First-principles data

crystal & case & theory & remark & C_Q (e²qQ/h) of ¹¹⁵In [MHz] & quadrupole asymmetry parameter η \\
\hline
amorphous In-Zn oxide (In:Zn = 5:1) & In atom (bonded to 6 O; 3.79 Å from the defect) at an O vacancy holding two H (charge 0; as two H on metals; the missing O was bonded to 2 In and 1 Zn; nearest metals Zn at 1.9 Å, In at 2.2 Å, In at 2.4 Å, Zn at 3.2 Å and In at 3.4 Å) & r2SCAN & such values missed their lab check, which had only other elements; a learned potential made the glass; the structure isn't a minimum in HSE06 & 209 & 0.82 \\
amorphous indium gallium oxide with an atomic In:Ga ratio of 2:1 & In atom (bonded to 7 O; 3.64 Å from the defect) at an O vacancy with one H 2.8 Å away (charge -1; as H on metal; the missing O was bonded to 2 In and 2 Ga; the metals nearest to the vacant site are In at 1.8 Å, Ga at 1.9 Å, In at 2.2 Å, Ga at 2.5 Å and Ga at 3.6 Å) & r2SCAN & such values missed their lab check, which had only other elements; a learned potential made the glass; metals trap two of the electrons, and in HSE06 such forms are almost never as stable as charge +1; includes a lasting rearrangement of the glass & -231 & 0.56 \\